Simulation summary

With r2SCAN meta-GGA, we obtain for CsLaZnTe3(010) surface in Cmcm a surface energy per unit area of 0.19 J/m².
Calculations on half-Heusler MnAuSn(110) surface with r2SCAN meta-GGA yield a surface energy per unit area of 1.05 J/m².
With r2SCAN meta-GGA, we obtain for Er4PtCd(100) surface in F-43m a surface energy per unit area of 1.28 J/m².
With r2SCAN+rVV10, we obtain for Cs2TiSe4(11-1) surface in C2/m a surface energy per unit area of 0.20 J/m².
Calculations on SmRh(221) surface in Pm-3m with r2SCAN meta-GGA yield a surface energy per unit area of 1.28 J/m².
Calculations on LiMg3Pb2(051) surface in Ibam with r2SCAN meta-GGA (remark: perhaps lowered by a distortion) yield a surface energy per unit area of 0.58 J/m².
Calculations on La3Au3Bi4(310) surface in I-43d with r2SCAN meta-GGA yield a surface energy per unit area of 0.85 J/m².
With r2SCAN+rVV10, we obtain for NdBi3S6(10-1) surface in P21/m a surface energy per unit area of 0.43 J/m².
With r2SCAN meta-GGA, we obtain for Zr5O2(22-1) surface in C2/c a surface energy per unit area of 1.80 J/m².
Calculations on the (331) surface of Mg6Ni16Ge7 in Fm-3m (no spin) with r2SCAN meta-GGA yield a surface energy per unit area of 1.68 J/m².
Calculations on Al2O3(010) surface in Pna21 with r2SCAN meta-GGA yield a surface energy per unit area of 1.92 J/m². Experiment gives Al2O3 (phase not stated) a mean surface energy of 0.905 J/m² (polycrystal).
Calculations on Cu2ScSe3(10-1) surface in C2/m with r2SCAN meta-GGA yield a surface energy per unit area of 0.32 J/m².